Simulation summary

| formula | space group | case | functional | surface energy per unit area [J/m^2] |
|---|---|---|---|---|
| TiFeSi(010) surface | Pnma, No. 62 | 7.7 Å thick film | DFT-PBEsol | 2.9 |